compound  system  theory  remark  log10 of the rate of crossing the barrier in s⁻¹ (from the gas at 1 Torr, per free site, 1000 °C)
H-covered Si(111)  reaction SiHCl(g) + H* → SiH2Cl* (insertion in a surface bond) at a surface Si atom, 1.15 nm² cell  transition-state theory on r²SCAN+rVV10  not checked against measurements  4.5